Simulation summary

formula	space group	theory	theoretical Eg [eV]
CsCe2Br6	P-31m	HSE06 hybrid DFT	0.71